First-principles data

A C atom (in C8H21N2Sn; bonded to 3 H and C; one of 3 alike) of the adsorbed product of the step O-H* + Sn(tBu)(NMe2)3 → O-Sn(tBu)(NMe2)2* + HNMe2 on low-cristobalite SiO2 (101) facet terminated by single silanols at 4.9/nm² (surface coverage 0.61 nm⁻²) was studied in PBEsol ΔSCF on r²SCAN+rVV10 geometries (remark: its lab check passed, but had no case like this; the product may have lower forms), where its C 1s BE (vs. E_vac of the adsorbate-free surface, one-point calibration to experiment) equals 290.53 eV.
Within rev-vdW-DF2, an ordered monolayer of the amine C6H7N (R-NH2 → RNH2*, R = phenyl) on bare Ta(110) (4.35 molecules per nm², 2 per cell) (remark: not checked against measurements) is found to have a surface work function prior to functionalisation of 5.02 eV.
an O vacancy with 2 N in place of 2 O beside it near the interface of Al2O3 on As-terminated In0.5Ga0.5As(001) (1.0 Å from the upper As-terminated (001) face of In0.5Ga0.5As, interface 1, into amorphous Al2O3) was studied in hybrid DFT (HSE06) (remark: one site in one model; includes a wider rearrangement of the stack; its depth differs with its charge; not checked against measurements), where its ΔE_rxn for passivation against N2 and O2 molecules at a mid-gap E_F of In0.5Ga0.5As (negative exothermic) equals 6.49 eV.
the ligand redistribution MoOCl4(g) + GeH4(g) → MoH(O)Cl3(g) + GeH3Cl(g) was studied in r²SCAN-D4//ωB97X-D3(BJ) (remark: not checked against measurements), where its activation enthalpy at 298 K relative to the separated reactants on the singlet surface equals 92.8 kJ mol⁻¹.
An ordered monolayer of the thiol C8H18S (R-SH → RS* + ½ H2, R = octyl) on bare Cu(110) substrate (4.46 molecules/nm², 2 per cell) was studied in rev-vdW-DF2 (remark: this kind of calculation missed its lab check; without the metal adatoms that real thiolates bind), where its ML thickness (top atom of uncoated substrate to top atom of film, leaving out H) equals 9.4 Å.
a single Ir impurity atom in densified SiO2 glass (charge q = +3, E_F − E_VBM = E_g/2, mean of the per-cell minimum-energy sites) was studied in DFT (r2SCAN) (remark: not checked against measurements; the glass is a bond-switching model), where its solution energy relative to bulk Ir equals 10.31 eV and its E_sol (ref. free Ir atom) equals 3.20 eV.
Within DFT (r2SCAN), Be_Ga-Hf_Ga in monoclinic Ga2O3 (lowest-energy configuration for each charge state) (remark: not checked against measurements) is found to have a P_min (q = 0), lowest principal value of the elastic dipole tensor P_ij (P > 0 for expansion) of -2.5 eV, a middle principal value of the elastic dipole tensor P_ij at q = 0 (positive = expands the crystal) of -1.0 eV and a maximum eigenvalue of the elastic dipole tensor P_ij for q = 0 (positive = expansive) of -0.5 eV.
Within DFT (r2SCAN), La,Ta-codoped polar orthorhombic ZrO2 (Pca2₁) with 6.25% La and 6.25% Ta on the cation sites ((001) film under -2% biaxial strain, one quasirandom Zr28La2Ta2O64 supercell, lowest of the unconstrained polarization-reversal paths found, 32 f.u. reversed) (remark: not checked against measurements) is found to have a ferroelectric switching barrier of 18.6 meV per formula unit.